Relaxed structures from a DFT study of Al in place of Hf at the 180° domain wall on (010) in polar orthorhombic (Pca21) HfO2

They can include metastable forms and reference structures, such as a clean host or a free molecule. Learned potentials proposed many of the starting structures, and made any amorphous part.

The defect with the wall at one place (AlHf71O144, charge -1), relaxed in r2SCAN+rVV10:
216
Lattice="5.0761 5.1789 0 -5.0761 5.1789 0 -0.0003 0.0001 44.8924" pbc="T T T"
O -1.333 1.536 0.012
O 1.221 3.753 0.023
O -3.864 6.246 -0.004
O 1.212 6.246 -0.004
O -1.333 6.715 0.012
O 1.221 8.932 0.023
Hf 0.029 2.496 1.205
Hf -2.522 5.262 1.201
Hf 2.554 5.262 1.201
Hf 0.029 7.675 1.205
O 1.768 1.856 2.216
O -0.764 5.874 2.209
O 4.312 5.874 2.209
O 1.768 7.035 2.216
O -0.849 3.32 2.811
O -3.383 4.409 2.811
O 1.693 4.409 2.811
O -0.85 8.499 2.811
Hf -2.584 2.718 3.861
Hf 2.493 2.718 3.861
Hf -0.047 5.008 3.855
Hf -0.047 10.187 3.855
O -1.292 1.365 4.819
O -3.829 6.352 4.819
O 1.248 6.352 4.819
O -1.292 6.544 4.819
O 1.244 3.775 5.21
O -1.293 3.94 5.21
O 3.784 3.94 5.21
O 1.244 8.954 5.21
Hf -0.019 2.394 6.179
Hf -2.558 5.313 6.182
Hf 2.518 5.313 6.182
Hf -0.019 7.573 6.179
O 1.826 1.88 7.144
O -0.709 5.821 7.144
O 4.367 5.821 7.144
O 1.826 7.059 7.144
O -0.719 3.236 7.864
O -3.254 4.458 7.865
O 1.822 4.458 7.865
O -0.719 8.415 7.864
Hf -0.017 4.972 8.85
Hf -0.017 10.151 8.849
Hf -2.554 2.716 8.852
Hf 2.522 2.716 8.852
O -1.274 1.325 9.781
O -3.81 6.356 9.78
O 1.266 6.356 9.78
O -1.274 6.504 9.781
O 1.255 3.77 10.2
O -1.281 3.909 10.201
O 3.795 3.909 10.201
O 1.255 8.949 10.2
Hf -0.005 2.37 11.159
Hf -2.544 5.301 11.162
Hf 2.532 5.301 11.162
Hf -0.005 7.55 11.159
O -0.685 5.798 12.11
O 4.391 5.798 12.111
O -3.226 7.046 12.111
O 1.85 7.046 12.111
O -0.694 3.215 12.841
O -3.228 4.444 12.842
O 1.847 4.443 12.841
O -0.694 8.394 12.841
Hf -2.537 2.698 13.835
Hf 2.54 2.699 13.834
Hf 0 4.953 13.83
Hf 0.001 10.132 13.833
O 1.286 6.337 14.75
O -1.254 1.307 14.754
O -3.791 6.338 14.754
O -1.254 6.486 14.751
O 1.268 3.752 15.171
O -1.267 3.89 15.173
O 3.808 3.893 15.173
O 1.269 8.93 15.172
Hf 0.011 2.357 16.142
Hf -2.523 5.283 16.146
Hf 2.543 5.282 16.142
Hf 0.01 7.529 16.144
O -0.669 5.776 17.085
O 4.386 5.792 17.095
O -3.22 7.023 17.089
O 1.858 7.024 17.09
O -0.681 3.199 17.818
O -3.221 4.413 17.803
O 1.854 4.42 17.808
O -0.696 8.384 17.802
Hf -2.508 2.668 18.815
Hf 2.542 2.68 18.818
Hf 0.025 4.94 18.829
Hf 0.018 10.114 18.796
O -3.78 6.302 19.72
O -1.228 6.487 19.721
O -1.22 1.302 19.788
O 1.326 6.302 19.752
O 1.273 3.716 20.14
O -1.261 3.893 20.148
O 1.274 8.885 20.108
O -1.253 9.077 20.135
Hf -2.554 5.254 21.107
Hf 0.003 7.55 21.12
Hf 0.017 2.332 21.181
Hf 2.603 5.268 21.158
O -3.234 7.018 22.041
O -0.804 5.85 22.112
O 1.762 6.955 22.13
O 4.351 5.805 22.256
O -3.355 4.416 22.695
O 1.748 4.401 22.716
O -0.754 3.235 22.766
O -0.707 8.393 22.76
Al 0.131 10.017 23.629
Hf 2.546 2.677 23.728
Hf 0.053 5.055 23.717
Hf -2.525 2.677 23.758
O 1.045 1.081 24.718
O 3.815 4.264 24.826
O -1.351 4.201 24.91
O 1.107 6.356 24.886
O 1.209 8.867 24.914
O 1.243 3.663 24.962
O -1.459 6.697 25.036
O -1.544 1.603 25.186
Hf -2.77 5.205 26.035
Hf -0.19 2.768 26.126
Hf 2.449 5.174 26.065
Hf -0.171 7.957 26.09
O 3.188 3.42 27.11
O 0.649 4.561 27.117
O 0.613 9.73 27.119
O -1.886 3.452 27.18
O 0.721 1.911 27.698
O -1.868 6.012 27.72
O 0.686 7.131 27.729
O 3.213 5.992 27.778
Hf 2.457 2.518 28.729
Hf -0.11 5.408 28.71
Hf 2.444 7.697 28.743
Hf -0.096 0.229 28.75
O 1.173 3.866 29.727
O 3.716 4.047 29.736
O 1.172 9.053 29.738
O -1.359 4.059 29.757
O 1.153 1.292 30.118
O -1.383 1.46 30.144
O 1.142 6.459 30.125
O -1.394 6.644 30.126
Hf -0.096 2.831 31.063
Hf -2.639 5.096 31.061
Hf 2.433 5.092 31.054
Hf -0.1 7.998 31.062
O 3.14 3.346 32.062
O -1.936 3.35 32.07
O -4.473 4.564 32.061
O 0.61 4.563 32.067
O 0.599 1.98 32.783
O -1.935 5.923 32.783
O 3.133 5.919 32.784
O 0.596 7.161 32.786
Hf -0.094 0.233 33.729
Hf -0.091 5.412 33.734
Hf -2.629 7.665 33.728
Hf 2.447 7.663 33.729
O 1.186 3.873 34.703
O -1.35 4.016 34.705
O 3.725 4.015 34.703
O 1.185 9.052 34.701
O 1.172 1.278 35.119
O -1.368 1.43 35.12
O 1.171 6.456 35.122
O -1.368 6.609 35.12
Hf -0.081 2.81 36.043
Hf -2.621 5.069 36.04
Hf 2.456 5.069 36.041
Hf -0.081 7.99 36.043
O -1.919 3.328 37.039
O 3.158 3.328 37.039
O -4.454 4.544 37.04
O 0.623 4.544 37.041
O 0.607 1.963 37.758
O -1.929 5.903 37.758
O 3.147 5.903 37.758
O 0.606 7.142 37.759
Hf -0.085 0.21 38.713
Hf -0.085 5.389 38.713
Hf -2.622 7.649 38.71
Hf 2.454 7.65 38.71
O 1.192 3.843 39.694
O -1.344 4.008 39.694
O 3.732 4.008 39.694
O 1.192 9.022 39.694
O 1.184 1.238 40.083
O -1.356 1.434 40.083
O 1.184 6.417 40.083
O -1.356 6.613 40.083
Hf -0.058 2.776 41.038
Hf -2.597 5.065 41.031
Hf 2.479 5.065 41.031
Hf -0.058 7.954 41.038
O -1.788 3.382 42.099
O 3.288 3.382 42.099
O -4.322 4.456 42.098
O 0.755 4.456 42.098
O 0.654 1.907 42.691
O -1.878 5.93 42.684
O 3.198 5.93 42.684
O 0.654 7.086 42.691
Hf 2.407 2.523 43.69
Hf -0.144 5.286 43.685
Hf 4.932 5.286 43.685
Hf 2.407 7.701 43.69
O -1.32 4.03 44.887
O 3.756 4.03 44.887

The defect with the wall at one place (AlHf71O144, charge -1), relaxed in r2SCAN+rVV10:
216
Lattice="5.0761 5.1789 0 -5.0761 5.1789 0 -0.0003 0.0001 44.8924" pbc="T T T"
O -1.33 1.527 0.001
O 1.234 3.743 0.013
O -1.305 4.02 0.007
O 3.771 4.021 0.007
O -3.867 6.237 -0.002
O 1.209 6.237 -0.002
O -1.331 6.706 0.001
O 1.234 8.922 0.013
Hf 0.028 2.496 1.194
Hf -2.512 5.263 1.193
Hf 2.564 5.263 1.193
Hf 0.028 7.675 1.194
O 1.777 1.869 2.209
O -0.76 5.884 2.207
O 4.316 5.884 2.207
O 1.777 7.048 2.209
O -0.83 3.328 2.811
O -3.368 4.425 2.811
O 1.709 4.425 2.811
O -0.83 8.507 2.812
Hf -2.572 2.732 3.85
Hf 2.504 2.731 3.85
Hf -0.034 5.021 3.849
Hf -0.034 10.2 3.849
O -1.281 1.381 4.817
O -3.819 6.37 4.817
O 1.258 6.37 4.817
O -1.281 6.56 4.817
O 1.259 3.793 5.208
O -1.278 3.958 5.208
O 3.798 3.958 5.208
O 1.259 8.972 5.208
Hf -0.006 2.416 6.172
Hf -2.545 5.334 6.172
Hf 2.531 5.334 6.172
Hf -0.006 7.594 6.172
O 1.841 1.903 7.141
O -0.696 5.845 7.141
O 4.38 5.845 7.141
O 1.842 7.082 7.141
O -0.698 3.261 7.862
O -3.236 4.486 7.863
O 1.84 4.486 7.862
O -0.698 8.44 7.862
Hf -2.536 2.745 8.842
Hf 2.54 2.745 8.842
Hf 0.002 5.001 8.842
Hf 0.002 10.18 8.842
O -1.256 1.356 9.778
O -3.793 6.388 9.778
O 1.283 6.388 9.778
O -1.256 6.535 9.778
O 1.277 3.803 10.198
O -1.26 3.941 10.199
O 3.816 3.942 10.198
O 1.277 8.982 10.198
Hf 0.014 2.406 11.152
Hf -2.524 5.337 11.152
Hf 2.553 5.337 11.152
Hf 0.015 7.585 11.151
O -0.666 5.837 12.108
O 4.41 5.837 12.109
O -3.205 7.084 12.109
O 1.872 7.084 12.108
O -0.668 3.255 12.839
O -3.204 4.486 12.84
O 1.871 4.485 12.839
O -0.667 8.434 12.839
Hf -2.513 2.742 13.825
Hf 2.565 2.742 13.824
Hf 0.025 4.997 13.822
Hf 0.026 10.175 13.825
O 1.309 6.385 14.747
O -1.23 6.532 14.748
O -1.229 1.353 14.75
O -3.768 6.385 14.752
O 1.296 3.799 15.169
O -1.24 3.936 15.171
O 3.835 3.94 15.17
O 1.297 8.978 15.171
Hf 0.036 2.406 16.133
Hf -2.497 5.334 16.135
Hf 2.57 5.333 16.131
Hf 0.036 7.579 16.137
O -0.64 5.827 17.079
O 4.414 5.844 17.091
O -3.193 7.075 17.086
O 1.891 7.08 17.085
O -0.65 3.25 17.817
O -3.187 4.473 17.805
O 1.883 4.475 17.803
O -0.66 8.437 17.802
Hf -2.479 2.73 18.807
Hf 2.569 2.741 18.808
Hf 0.052 4.991 18.818
Hf 0.049 10.174 18.79
O -3.754 6.37 19.724
O 1.351 6.366 19.734
O -1.203 6.539 19.709
O -1.189 1.363 19.782
O 1.305 3.782 20.138
O 3.852 3.957 20.125
O 1.309 8.958 20.113
O -1.228 3.949 20.154
Hf -2.513 5.326 21.102
Hf 2.631 5.337 21.145
Hf 0.041 7.599 21.089
Hf 0.049 2.392 21.177
O -3.181 7.103 22.034
O -0.738 5.908 22.093
O 1.831 7.057 22.08
O -0.678 0.691 22.244
O -3.279 4.507 22.725
O 1.767 4.496 22.715
O -0.646 8.494 22.724
O -0.718 3.299 22.785
Al 0.159 10.05 23.617
Hf -2.505 2.75 23.737
Hf 2.62 2.82 23.683
Hf 0.022 5.074 23.74
O 1.054 1.092 24.697
O 3.856 4.304 24.839
O 1.201 6.337 24.813
O -1.36 6.733 24.856
O 1.222 8.901 24.935
O 1.296 3.7 25.003
O -1.291 4.209 25.04
O -1.498 1.679 25.111
Hf -2.745 5.333 26.003
Hf -0.058 2.617 26.108
Hf 2.547 5.253 26.088
Hf -0.029 7.774 26.093
O 1.211 1.561 27.333
O -1.284 8.782 27.316
O -3.775 4.179 27.376
O 1.32 4.212 27.429
O -1.374 6.199 27.387
O 1.183 6.768 27.399
O -1.159 3.544 27.526
O 3.709 6.176 27.532
Hf 2.517 2.603 28.583
Hf -0.049 5.182 28.578
Hf 2.539 7.737 28.633
Hf 0.012 10.342 28.616
O 1.226 3.646 29.829
O 3.756 4.107 29.776
O 1.221 8.832 29.814
O -1.319 4.139 29.861
O 1.066 1.117 29.956
O 1.055 6.281 29.994
O -1.487 6.684 29.992
O 3.585 6.672 30.078
Hf 2.404 5.068 31.044
Hf -0.135 7.875 31.047
Hf -0.138 2.729 31.064
Hf -2.679 5.086 31.059
O -1.895 3.341 32.113
O 3.189 3.325 32.079
O 0.652 4.465 32.098
O 0.628 9.648 32.071
O 0.683 1.87 32.712
O -1.857 5.917 32.719
O 3.195 5.899 32.738
O 0.67 7.062 32.726
Hf -0.085 0.161 33.703
Hf -0.079 5.344 33.713
Hf -2.615 7.627 33.705
Hf 2.458 7.618 33.713
O 1.193 3.805 34.707
O -1.343 3.982 34.713
O 3.731 3.977 34.706
O 1.191 8.987 34.702
O 1.171 1.217 35.093
O 1.169 6.395 35.105
O -1.369 6.572 35.099
O 3.712 6.567 35.104
Hf -0.078 2.758 36.033
Hf -2.619 5.029 36.031
Hf 2.46 5.025 36.033
Hf -0.078 7.937 36.033
O -1.906 3.288 37.04
O 3.173 3.288 37.04
O 0.637 4.493 37.042
O 0.633 9.674 37.038
O 0.623 1.916 37.748
O -1.916 5.865 37.748
O 3.159 5.864 37.75
O 0.62 7.097 37.75
Hf -0.078 0.169 38.701
Hf -0.077 5.348 38.701
Hf -2.615 7.611 38.701
Hf 2.461 7.611 38.7
O 1.202 3.804 39.693
O -1.336 3.974 39.693
O 3.74 3.974 39.693
O 1.202 8.984 39.692
O -1.35 1.4 40.078
O -3.888 6.378 40.078
O 1.188 6.378 40.078
O -1.351 6.579 40.078
Hf -0.051 2.742 41.027
Hf -2.589 5.034 41.025
Hf 2.487 5.034 41.025
Hf -0.051 7.921 41.027
O -1.77 3.357 42.101
O -4.307 4.418 42.1
O 0.769 4.418 42.101
O -1.77 8.536 42.101
O 0.663 1.873 42.683
O -1.873 5.903 42.681
O 3.203 5.903 42.681
O 0.663 7.052 42.683
Hf 2.405 2.504 43.678
Hf -0.136 5.266 43.677
Hf 4.941 5.266 43.677
Hf 2.405 7.683 43.678
